[DFT-r2SCAN] Ga2TeSe2 (space group I41md): energy to give off solid Se = 0.83 eV per Se atom, mass that the first step gives off as Se = 18.6 %
[HSEsol] ordered ZnTe0.25Se0.75 (space group R3m) (remark: the crystal is unstable): energy to give off solid Se = 1.665 eV per Se atom